Formula	Space group	Case	Theory	Calculated lowest direct band-gap energy E_dir [eV]
Cd2MgZn3Se6	P1	on the lattice of Cd2MgZn3S6	PBEsol	1.542
AgAl2AsSe2	I-4m2, no. 119	-	HSE06	1.887
LaAgO2	P63/mmc	-	HSE06	4.351
Rb5AgC2O6F2	Pm, no. 6	-	r2SCAN	2.746